Calculated properties

When a Si atom (bonded to 3 O at 1.62 to 1.64 Å and 1 Si at 2.36 Å; 0.2 Å into the amorphous SiO2 from the interface) in a stack of nitrided Si(001)/SiO2 stack is calculated with r2SCAN ΔSCF on HSE06 geometries (remark: atoms' shifts narrowly missed their lab check; one small model of the interface; the frozen core made Si's shifts 12% too large in test molecules; includes this model's interface dipole), the core-level shift (CLS) of Si 2p from its mean binding energy at interior sites of the silicon layer is 2.66 eV.